First-principles data

crystal; symmetry; functional; calculated Eg,dir^TASK − Eg,fund^TASK [eV]
ZnAl4As4Se; R3m, no. 160; TASK; 0.55
BaSr2SnS4; Cm; TASK; 0.00
NaLi2Ca3Mg3SbAs2Te3; P4/nmm, no. 129; TASK; 0.06
BeIn6As4Se4; F-43m, no. 216; TASK; 0.00
BeAlAsTe; R3m, no. 160; TASK; 0.79
ZnSc2S4; Fd-3m; TASK; 0.00
rock-salt BaTe; Fm-3m; TASK; 0.35
AsSe; P21/c, no. 14; TASK; 0.35
GaS; R-3m, no. 166; TASK; 0.14
NaCa2Y2AsS4; C2/m; TASK; 0.22
Sr2AgSc2Ge2VO12; I41/acd; TASK; 0.01
γ-In2Se3; P61, no. 169; TASK; 0.00
Be2PH; Cmcm, no. 63; TASK; 0.00
LaScGaN3; Cc, no. 9; TASK; 0.00
HgGa2Si2Se2; R-3m; TASK; 0.06
Ag4MoO4; I-4, no. 82; TASK; 0.28
YSb3Se6; P21/c; TASK; 0.06
half-Heusler TaIrSn; -; TASK; 0.80
LiZnBS3; Cc; TASK; 0.03
TiO2(B); -; TASK; 0.19
orthorhombic BeSiN2; Pna21; TASK; 0.16
NaBeP; P63/mmc, no. 194; TASK; 0.91
pyrite-type ZnO2; -; TASK; 0.16
Li5GeP3; Imm2, no. 44; TASK; 0.03